{"compound": "Pnma Ca2Sn(101) on R-3m KErTe2(10-14)", "method": "r²SCAN+rVV10", "work of separation [J/m²]": 0.734, "shortest distance across [Å]": 3.03, "interface dipole [eV]": -0.126}
{"compound": "monolayer GeSe on Sb(0001)", "method": "r²SCAN+rVV10 with HSE06 band edges", "remark": "this method failed a lab check: a barrier's change between two contacts, against spectra", "electron barrier [eV]": 0.995, "hole barrier [eV]": 0.875}
{"compound": "P4/nmm LaOF(100) on P-4m2 AlGaAs2(100) [zincblende (110)], fit 4", "method": "r²SCAN+rVV10", "work of separation [J/m²]": 0.764, "shortest distance across [Å]": 1.74, "interface dipole [eV]": -2.28}
{"compound": "calcium monosilicide/InGaAs2(110) contact", "method": "r²SCAN with HSE06 band edges", "remark": "this method failed a lab check: a barrier's change between two contacts on one III–V crystal; this method failed a lab check: a barrier's change between two nitrides or other such compounds on Si or Ge", "electron barrier [eV]": -0.392, "hole barrier [eV]": 0.910}
{"compound": "strontium monogermanide/germanium(001) contact", "method": "r²SCAN with HSE06 band edges", "electron barrier [eV]": 0.496, "hole barrier [eV]": 0.156}
{"compound": "R-3m PdCoO2(01-15) on P63/mmc Re(0001)", "method": "r²SCAN+rVV10", "work of separation [J/m²]": 3.45, "shortest distance across [Å]": 2.04, "contact potential [eV]": -0.835}
{"compound": "orthorhombic calcium sulfate (001) grown on rhombohedral MgPSe3(0001)", "method": "r²SCAN+rVV10", "work of separation [J/m²]": 0.232, "shortest distance across [Å]": 2.96, "interface dipole [eV]": 0.179}
{"compound": "lutetium/gallium antimonide (001) contact", "method": "r²SCAN with HSE06 band edges", "remark": "this method failed a lab check: a barrier's change between two contacts on one III–V crystal; this method failed a lab check: a barrier's change between two nitrides or other such compounds on Si or Ge", "electron barrier [eV]": 0.00105, "hole barrier [eV]": 0.536}